- gaseous Si(NMe2)3(OMe)⁺, doublet, cation of: tris(dimethylamino)(methoxy)silane: ωB97X-D3(BJ) θ_max(N–Si–O) 120 degrees